First-principles data

formula	space group	theory	result
Na3MnV2Se6	C2/m	r²SCAN	average Bader charge of Na 0.85 e; average Bader charge of Mn 1.22 e; average Bader charge of V 1.40 e; average Bader charge of Se -1.10 e
Ba3In4Sr7	C2/m	r²SCAN	average Bader charge of Ba 1.01 e; average Bader charge of Sr 1.09 e; average Bader charge of In -2.57 e
Mn2RuV	F-43m	r²SCAN	average Bader charge of V 0.90 e; average Bader charge of Mn 0.22 e; average Bader charge of Ru -1.35 e
MnSe3Sn2	Pnma	r²SCAN+rVV10	average Bader charge of Mn 1.08 e; average Bader charge of Sn 0.93 e; average Bader charge of Se -0.98 e
AgMg4Y	P-62m	r²SCAN	average Bader charge of Y 1.33 e; average Bader charge of Mg 0.53 e; average Bader charge of Ag -3.30 e
Br4HgIn4	C2/m	r²SCAN+rVV10	average Bader charge of Hg -0.10 e; average Bader charge of In 0.71 e; average Bader charge of Br -0.68 e
Fe3Li5Mn2O10	P-1	r²SCAN+U	average Bader charge of Li 0.90 e; average Bader charge of Mn 1.77 e; average Bader charge of Fe 1.88 e; average Bader charge of O -1.37 e
Ca2Ga4Rh5	Fmmm	r²SCAN	average Bader charge of Ca 1.45 e; average Bader charge of Rh -0.82 e; average Bader charge of Ga 0.30 e
C14 Laves phase TiFe2	P63/mmc	r²SCAN	average Bader charge of Ti 1.28 e; average Bader charge of Fe -0.64 e
Ba2H6NaTc	Fm-3m	r²SCAN	average Bader charge of Na 0.82 e; average Bader charge of Ba 1.35 e; average Bader charge of Tc 0.23 e; average Bader charge of H -0.62 e
Ba12PdPt5	C2/m	r²SCAN+rVV10	average Bader charge of Ba 0.86 e; average Bader charge of Pd -1.60 e; average Bader charge of Pt -1.75 e
Ag2Cl6Cu	P2_1/c	r²SCAN+U+rVV10	average Bader charge of Ag 0.83 e; average Bader charge of Cu 1.00 e; average Bader charge of Cl -0.44 e